| Compound | Symmetry | Functional | Optical reflectance for 589 nm light [%] | Optical constant n at 589 nm | Im(ñ) at 589 nm | Optical constant n at 193 nm | Im(ñ) at 193 nm |
|---|---|---|---|---|---|---|---|
| Al$_5$In$_2$N$_6$As | R3m, No. 160 | DFT (r2SCAN) | 14.91 | 2.182 | 0.364 | 2.166 | 1.462 |